Compound & Case & Functional & Remark & Result \\
\hline
non-crystalline HfO₂ with 6.7 surface OH groups per square nanometer & bis(ethylcyclopentadienyl)ruthenium adsorbed on a full inhibitor layer of ethanol (bound by EtOH + OH* → C2H5O* + H2O; 5.9 per nm²), less one molecule per cell,, lateral cell area 1.19 nm², under 10 Pa of gas & transition-state theory on optB88-vdW//r²SCAN+rVV10 & not checked against measurements; one patch of a glass that a learned potential made; with estimated vibrations & log10 of the equilibrium fractional coverage by the intact molecule at 250 °C, ignoring reactions -4.0 \\
amorphous Al2O3 with 7.2 OH per nm² & SiHCl3 adsorbed, 1.11 nm² cell, gas at 10 Pa & transition-state theory on ωB97M-V//r²SCAN+rVV10 & not checked against measurements; includes a surface proton's move; one patch of a glass that a learned potential made; the slab has a lower form & log10 of the equilibrium fractional coverage by the intact molecule at 250 °C, ignoring reactions -4.3 \\
non-crystalline SiO₂ with 4.1 surface OH groups per square nanometer & bis(ethylcyclopentadienyl)ruthenium adsorbed on a full inhibitor layer of 2,2,6,6-tetramethyl-3,5-heptanedione (enol) (bound by Hthd + OH* → C11H19O2* + H2O; 1.4 per nm²), less one molecule per cell,, lateral cell area 1.45 nm², under 10 Pa of gas & transition-state theory on rev-vdW-DF2//r²SCAN+rVV10 & not checked against measurements; one patch of a glass that a learned potential made; the slab has a lower form; with estimated vibrations & log10 of the equilibrium fractional coverage by the intact molecule at 250 °C, ignoring reactions -6.3 \\
Ru(0001) (clean surface) & RuO4 adsorbed on a full inhibitor layer of 1,2,4-triazole (bound by triazole → C2H3N3*; 3.8 per nm²), lateral cell area 1.57 nm², under 10 Pa of gas & transition-state theory on r²SCAN+rVV10 & not checked against measurements; with estimated vibrations & log10 of the equilibrium fractional coverage by the intact molecule at 250 °C, ignoring reactions 0.0 \\
amorphous Si₃N₄ surface with 4.3 NH₂ nm⁻² and 4.3 NH nm⁻² & MoO2Cl2 adsorbed on a full inhibitor layer of acetic acid (bound by AcOH + NH2* → C2H3O2* + NH3; 4.3 per nm²), lateral cell area 1.16 nm², under 10 Pa of gas & transition-state theory on ωB97M-V//r²SCAN+rVV10 & not checked against measurements; one patch of a glass that a learned potential made; the slab has a lower form; with estimated vibrations & log10 of the equilibrium fractional coverage by the intact molecule at 400 °C, ignoring reactions -5.0 \\
hydroxylated m-ZrO₂(1̄11) with 4.5 × 10¹⁴ bridging OH/cm² & tetrakis(dimethylamido)hafnium adsorbed on a full inhibitor layer of aniline (bound by aniline + OH* → C6H6N* + H2O; 2.3 per nm²), lateral cell area 1.33 nm², under 10 Pa of gas & transition-state theory on r²SCAN+rVV10 & not checked against measurements; it binds more strongly between the inhibitors; rates may be too high at low temperature; with estimated vibrations & log10 of the equilibrium fractional coverage by the intact molecule at 250 °C, ignoring reactions -6.6 \\
bare Mo(110) & tricarbonyl(trimethylenemethane)ruthenium adsorbed on a full inhibitor layer of bis(dimethylamino)dimethylsilane (bound by SiMe2(NMe2)2 → SiC6H17N2* + ½ H2; 2.0 per nm²), 1.54 nm² cell, gas at 10 Pa & transition-state theory on r²SCAN+rVV10 & not checked against measurements; it binds more strongly between the inhibitors; with estimated vibrations & log10 of the equilibrium fractional coverage by the intact molecule at 250 °C, ignoring reactions -9.8 \\
W(110) (clean surface) & methoxo(methyl)bis(methylcyclopentadienyl)hafnium adsorbed, lateral cell area 1.13 nm², under 10 Pa of gas & transition-state theory on r²SCAN+rVV10 & crowded by its periodic images; the adsorbed molecule has a nearly broken bond & log10 of the equilibrium fractional coverage by the intact molecule at 250 °C, ignoring reactions 0.0 \\
clean (100) surface of TiN & butylsilane adsorbed, lateral cell area 1.16 nm², under 10 Pa of gas & transition-state theory on r²SCAN+rVV10 & not checked against measurements & log10 of the equilibrium fractional coverage by the intact molecule at 250 °C, ignoring reactions -3.5 \\
Cu(111) (clean surface) & HfCl4 adsorbed on a full inhibitor layer of diethyl sulfide (bound by Et2S → C4H9S* + ½ H2; 2.7 per nm²), less one molecule per cell,, lateral cell area 1.48 nm², under 10 Pa of gas & transition-state theory on optB88-vdW//r²SCAN+rVV10 & not checked against measurements; with estimated vibrations & log10 of the equilibrium fractional coverage by the intact molecule at 250 °C, ignoring reactions -1.5 \\